With PBEsol at r2SCAN's lattice, we obtain for Mg on Si's site next to N on O's site in alpha-quartz SiO2 in P3221 (charge +2, C1 symmetry, local vibrational mode: the only one, mainly a stretch of O-N) (remark: its lab check passed, but had no case like this; may lie within the host's longitudinal optical band) a harmonic wavenumber of 1257 cm-1.
With HSE06 at r2SCAN's lattice, we obtain for Au on Si's site next to interstitial C in diamond cubic Si in Fd-3m (charge -2, Cs symmetry, local vibrational mode: the 2nd highest of 2) a harmonic wavenumber (64-site cell, one k-point) of 708 cm-1.